{"compound": "Nb3Mn", "space_group": "Immm", "method": "r2SCAN", "cell volume per atom [Å3/atom]": 16.9}
{"compound": "CuP3O9", "space_group": "Cc", "method": "r2SCAN", "site-projected magnetic moment of Cu [μ_B]": 1.14}
{"compound": "GdY3(PO4)4", "space_group": "Cm", "method": "r2SCAN", "elastic stiffness constant C46 [GPa]": 28.7}
{"compound": "SrAg2CuF6", "space_group": "P21/c", "method": "r2SCAN", "energy above the convex hull [meV atom⁻¹]": 72, "atomisation energy per atom [eV atom⁻¹]": 3.90, "D_calc [g/cc]": 5.43}
{"compound": "NbV2O7", "space_group": "Pa-3", "method": "r²SCAN+U", "net magnetization [Bohr magnetons per atom]": 0.10}
{"compound": "Sc3Ni2Ge3", "space_group": "Cmcm", "method": "r2SCAN", "cell volume per atom [Å3/atom]": 16.4}
{"compound": "K2Pt3PuO12", "space_group": "R-3m", "method": "HSE06", "computed band gap in one spin channel [eV]": 2.56}
{"compound": "orthorhombic perovskite cadmium titanium oxide", "space_group": "Pnma", "method": "r2SCAN", "Pugh's ratio B/G": 2.15, "vl [km/s]": 7.37, "transverse sound velocity [km/s]": 3.95, "average speed of sound [km/s]": 4.41, "Debye characteristic temperature [K]": 591, "minimum lattice thermal conductivity κ_min [W/(m K)]": 1.7, "experiment": "longitudinal speed of sound = 7.36 km/s (perovskite structure, polycrystal, bulk density 6.11 g/cm3), transverse speed of sound = 3.99 km/s (perovskite, isotropic aggregate)"}